crystal, symmetry, case, functional, remark, result
"AlN(0001), with three F for every four top Al atoms", -, "surface Al atom (bonded to 3 N, and to C of the adsorbate; 1.6 Å below the adsorbate-free surface's top heavy atom) beside reacted ZnEt2 (split into C2H5Zn (on F) and C2H5 (on Al)), coverage 1.00 per nm²", HSE06 ΔSCF on r2SCAN+rVV10 geometries, "its lab check passed, but had no case like this; the slab has an unscreened polarization field; the slab's own field lowers the top's lines by roughly 0.55 eV against the substrate's; other products may be lower", Al 2p3/2 core-level shift with respect to the substrate line -0.92 eV
non-crystalline In-Ga oxide of metal composition In:Ga = 1:1, -, "In atom (bonded to 5 O at 2.06 to 2.35 Å), defect-free, quenched sample 5", r²SCAN, "such values missed their lab check, which had only other elements; a learned potential made the glass", C_Q(¹¹⁵In) 139 MHz; EFG asymmetry parameter η 0.15
AlAs (F-43m) with Ge on 1.56% of the Al sites (3.4×10²⁰ cm⁻³), -, "periodic array of neutral dopants, at the undoped r2SCAN lattice, no spin-orbit coupling", LAK on r2SCAN geometries, not checked against measurements, "ΔEV on doping (host-core aligned) -0.007 eV; fraction of spectral weight preserved at the valence band edge 100 %; germanium character of the valence band edge 0.4 %; energy of the minority-spin valence band edge relative to the majority-spin edge 0.007 eV; CBM energy of the doped crystal relative to the pristine CBM, after alignment at the host cores -0.013 eV; spectral weight PKm(k) of the conduction band edge state 99 %"
fluorinated cubic bixbyite Y2O3(111) with F density 9.3 nm⁻², -, "etch step *YF2 + HF(g) → *YF2-F + H (on 1 O) (HF splitting its H-F bond), at a site with one Y that starts bonded to O at 2.20, O at 2.22, O at 2.28, O at 2.33, F at 2.29 and F at 2.38 Å, 1.94 nm² cell", HSE06-D3(BJ)//r2SCAN+rVV10, "not checked against measurements; the surface has many forms, and lower ones may exist", E_ads of the reactant (negative if bound) -0.80 eV; energy change on forming the product from the separated reactants -1.53 eV
the reaction SiHCl3* → SiHCl2* + Cl* on Co/Si-terminated CoSi(100) precovered with 1.9 (EtCp) per nm², -, 1.56 nm² cell, r2SCAN+rVV10//rev-vdW-DF2, the same calculation in rev-vdW-DF2 missed its lab check on clean surfaces' barriers; it may split as it lands; DFT didn't follow the whole path; the slab's lower magnetic state isn't used, transition-state energy relative to the adsorbed reactant 0.25 eV
non-crystalline In-Zn oxide of metal composition In:Zn = 1:5, -, "In atom (with a share of the trapped electrons; neighbours O at 2.14, 2.20, 2.33, 2.37 and 2.43 Å; nearest metal Zn at 2.90 Å; 1.94 Å from the defect) at an O vacancy (charge 0; the missing O was bonded to 2 In and 2 Zn; nearest metals Zn at 1.7 Å, In at 1.9 Å, In at 2.3 Å, Zn at 2.3 Å and Zn at 2.9 Å)", r²SCAN, not checked against measurements; a learned potential made the glass; it may ionize in a larger cell; with the core hole its sign may differ, "initial-state indium 1s core-electron binding energy minus its mean value in the film without defects 0.31 eV; In 1s binding energy shift without final-state effects, relative to the same atom in the absence of the defect 0.43 eV"
orthorhombic NiSi, #62, "K dissolved, rich limits set by the pure elements or spontaneous vacancies, ignoring other compounds", RPBE on r2SCAN geometries, the same calculation in r2SCAN missed its lab check; this route is in doubt, "equilibrium activation energy for diffusion by the Si vacancy mechanism, relative to its most stable site (Ni-rich limit) 0.73 eV; Si-rich equilibrium activation enthalpy of diffusion via V_Si, with its most stable site as the zero of energy 1.66 eV"
surface obtained by adding 6.7 Br atoms per nm² to bare Al(110), -, "recoil ejection of AlBr from the surface, kick along the outward normal to the group AlBr as a whole with ligands that it shared with its neighbours, which has 7 Al-Al, 1 Al-Br and 1 Br-Al bonds to the surface and whose Al lies 2.24 Å below the highest atom, 0.90 nm² cell at 0 K, one trajectory after a recoil of 3.651 eV", r2SCAN molecular dynamics, -, net rise of the AlBr over the first 22.71 fs 0.56 Å; net rise of the AlBr over the first 46.06 fs 1.04 Å; net rise of the AlBr over the first 71.76 fs 1.51 Å; net rise of the AlBr over the first 102.48 fs 2.07 Å; net rise of the AlBr over the first 129.75 fs 2.54 Å; net rise of the AlBr over the first 160.92 fs 3.03 Å
single W adatom on Ta(110) with 0.25 ML Ag substituted into the top layer, -, -, transition-state theory on PBEsol with r2SCAN+rVV10's prefactor, "not checked against measurements; the added element's arrangement is assumed; the prefactor is assumed, and may be tenfold off", "site-exchange rate per path with a top-layer atom, 25 °C 1.3 s⁻¹; site-exchange rate per path with a top-layer atom, 100 °C 390 s⁻¹; site-exchange rate per path with a top-layer atom, 250 °C 270000 s⁻¹; site-exchange rate per path with a top-layer atom, 400 °C 1e+07 s⁻¹"
amorphous In-Zn oxide (In:Zn = 1:3), -, "Zn atom (bonded to 4 O at 1.94 to 1.99 Å), defect-free, quenched sample 6", HSE06 on r2SCAN geometries, such values missed their lab check; a learned potential made the glass, ⁶⁷Zn quadrupolar coupling constant C_Q -12.5 MHz
conversion of adsorbed (CH3)3CNH2 to adsorbed CH3C(CH2)(CH3)NH2 plus adsorbed hydrogen on Ir(111) covered beforehand by 1.9 hfac per nm², -, "1.61 nm² cell, hfac: hexafluoroacetylacetonate", harmonic transition-state theory on rev-vdW-DF2, "this method missed its lab check on clean surfaces' barriers; any barrier to entering the layer is left out; may be too fast, as any rise to the separated fragments isn't counted", decadic logarithm of the reactive sticking coefficient at 300 °C in the absence of blocking by the layer 0.0
Al(CH3CH(CH2)CH3)2(C5H5)_ads → Al(CH3CH(CH2)CH3)(C5H5)_ads + CH3CH(CH2)CH3_ads on the Al-terminated Ni2Al3 (10-11) surface, -, -, harmonic transition-state theory on r2SCAN+rVV10//rev-vdW-DF2, the same calculation in rev-vdW-DF2 missed its lab check on barriers, "log10 of the reverse rate coefficient in s⁻¹ per surface site at 300 °C, for unit coverages of the reacting species 5.2; base-10 logarithm of the reactive sticking coefficient at 300 °C 0.0"
HfSiO4, I41/amd, "B on Si's site next to Ti on Hf's site, charge 0, spin 1/2, about Cs symmetry, nucleus: Si with 4 O at 1.62 to 1.64 Å, 3.14 Å from the atom with the most spin", HSE06, "a lower, rearranged state exists", integrated spin magnetization in the atom's Voronoi volume -0.001 electrons
thermal Ru ALD on the Ru(10-11) surface with bis(cyclopentadienyl)ruthenium as precursor and O3 followed by H2 as co-reactants, -, "doses: 10 Pa for 2 s then 100 Pa for 10 s then 100 Pa for 10 s, with 5 s purges", a mean-field microkinetic model on RPBE//rev-vdW-DF2 (worse than guessing on published processes), "this model missed its lab check; the model has no sink for the precursor's carbon, so any that stays limits growth; etching; that may be false, as this functional puts deposition too far uphill", net areal density of Ru atoms added per cycle at 300 °C -0.22 atoms/nm²
HfO2, Pca21, "Ta on Hf's site, charge -1, spin 1, about C1 symmetry, nucleus: Hf with 7 O at 2.05 to 2.26 Å, 3.51 Å from the atom with the most spin", PBEsol on HSE06 geometries, the electron may be partly the host's own, integrated spin magnetization in the atom's Voronoi volume 0.013 electrons
α-Al2O3, #167, "substitutional Os impurity at the Al site, charge +3, spin 1, about C1 symmetry, nucleus: Os with 6 O at 1.83 to 1.96 Å, part of the defect and with the most spin", PBEsol on HSE06 geometries, -, integrated spin magnetization in the atom's Voronoi volume 1.165 electrons